BEEF-vdW on rescaled rev-vdW-DF2 geometries run on C in place of one Si atom 0.4 Å below the Sc-terminated ScSi(010) surface, axes c < a < b (remark: the same calculation in rev-vdW-DF2 missed its lab check on pure metals; reference state: run without spin, though it may be magnetic) finished: segregation energy E_seg with respect to the same type of site at a depth of 5.4 Å (negative if this site is favoured) = -0.05 eV
HSE06 on r2SCAN geometries run on InAs [F-43m, #216], As substituting for In at the (110) antiphase boundary, after a lateral shift from the ideal structure, charge state 0 (remark: not checked against measurements) finished: E_seg at the site nearest the fault plane, negative for binding = -0.449 eV
HSE06 on r2SCAN geometries run on SiC [F-43m, #216], Tl substituting for Si at the (110) antiphase boundary, after a lateral shift from the ideal structure, charge state -1 (remark: not checked against measurements; the reference site may not be converged) finished: E_seg at the site nearest the fault plane, negative for binding = 0.027 eV, ΔE_seg (most favorable site near the fault, negative = segregation favored) = -0.308 eV
HSE06 on r2SCAN geometries (VASP) run on Ge [Fd-3m, #227], O occupying an interstitial site at a (111) extrinsic fault, in the q = 0 charge state (remark: not checked against measurements) finished: energy of segregation to the preferred site within or next to the fault (negative when segregation is favored) = -0.077 eV